Computed values

r²SCAN run on φ-Al10Mn3 finished: shear modulus G = 70 GPa, Young's modulus (Y) = 171 GPa
r²SCAN run on hexagonal NiSb (20-21), spin-paired calculation finished: electron work function = 4.65 eV